Calculated properties

1. Mg2Hg2RhNi (space group C2): DFT (LDA) formation energy -0.24 eV atom⁻¹
2. B₃PAsSb (space group P3m1): DFT-PBEsol calculated VBM–CBM gap 0.42 eV